Simulation summary

* Li2B2Se5 (space group C2/c): r²SCAN computed smallest valence-to-conduction band separation at the same k-point 2.13 eV